First-principles data

r2SCAN+U predicts that Na₂LiMoCl₆ in R3 has a nearest-neighbour bond length d(Mo–Cl) of 2.48 Å, a nearest-neighbour bond length d(Li–Cl) of 2.51 Å and a nearest-neighbour bond length d(Na–Cl) of 2.74 Å.
r2SCAN meta-GGA predicts that Y₂CoOs₃ in R-3m has a nearest-neighbour spacing d(Os–Os) of 2.63 Å, a nearest-neighbour bond length d(Co–Os) of 2.65 Å and a nearest-neighbour bond length d(Y–Os) of 3.09 Å.
r2SCAN meta-GGA gives Sc₄Ga₆Al₇ in Im-3m a nearest-neighbour bond length d(Ga–Al) of 2.57 Å and a nearest-neighbour bond length d(Sc–Al) of 2.96 Å.
r2SCAN meta-GGA predicts that Na₂TmReN₄ in Pmn2₁ has a nearest-neighbour bond length d(Re–N) of 1.79 Å, a nearest-neighbour bond length d(Tm–N) of 2.14 Å and a nearest-neighbour bond length d(Na–N) of 2.31 Å.
r2SCAN+U gives Rb₂ZnCo₃F₁₂ in P-1 a nearest-neighbour bond length d(Co–F) of 1.87 Å, a nearest-neighbour bond length d(Zn–F) of 1.96 Å and a nearest-neighbour bond length d(Rb–F) of 2.96 Å.
r2SCAN meta-GGA gives Pd2PtAl in I4/mcm a nearest-neighbour bond length d(Pd–Al) of 2.52 Å and a nearest-neighbour bond length d(Pt–Al) of 2.69 Å.
r2SCAN meta-GGA predicts that Cu₅Zn₆ in Immm has a nearest-neighbour bond length d(Cu–Zn) of 2.45 Å.
r2SCAN meta-GGA predicts that CuCo₄S₈ in F-43m has a nearest-neighbour bond length d(Co–S) of 2.22 Å and a nearest-neighbour bond length d(Cu–S) of 2.22 Å.
r2SCAN meta-GGA gives Ba₅Rh₂Ag in I4/mcm a nearest-neighbour bond length d(Ba–Rh) of 3.16 Å and a nearest-neighbour bond length d(Ba–Ag) of 3.70 Å.
r2SCAN meta-GGA predicts that KNa₂PbF₈ in P2/m has a nearest-neighbour spacing d(F–F) of 1.97 Å, a nearest-neighbour bond length d(Pb–F) of 2.08 Å, a nearest-neighbour bond length d(Na–F) of 2.24 Å and a nearest-neighbour bond length d(K–F) of 2.67 Å.
r2SCAN meta-GGA gives NaPuO₂(CO₃) in P6₃/mmc a nearest-neighbour bond length d(C–O) of 1.28 Å, a nearest-neighbour bond length d(Pu–O) of 1.80 Å and a nearest-neighbour bond length d(Na–O) of 2.83 Å.
r2SCAN meta-GGA gives Sc₂Pt₃Si₂ in Pbam a nearest-neighbour bond length d(Pt–Si) of 2.40 Å and a nearest-neighbour bond length d(Sc–Si) of 2.82 Å.
r2SCAN+rVV10 gives CsSrBr₃ in Pnma a nearest-neighbour bond length d(Sr–Br) of 3.00 Å and a nearest-neighbour bond length d(Cs–Br) of 3.62 Å.
r2SCAN meta-GGA predicts that CaEu2UO6 in P21/c has a nearest-neighbour bond length d(U–O) of 2.12 Å, a nearest-neighbour bond length d(Ca–O) of 2.31 Å and a nearest-neighbour bond length d(Eu–O) of 2.37 Å.
r2SCAN meta-GGA gives Ga₃V₈Mo₄S₂₄ in P1 a nearest-neighbour bond length d(V–S) of 2.27 Å, a nearest-neighbour bond length d(Ga–S) of 2.28 Å and a nearest-neighbour bond length d(Mo–S) of 2.32 Å.
r2SCAN meta-GGA predicts that Sr₈Ga₂Ge in C2/m has a nearest-neighbour bond length d(Sr–Ga) of 3.21 Å and a nearest-neighbour bond length d(Sr–Ge) of 3.33 Å.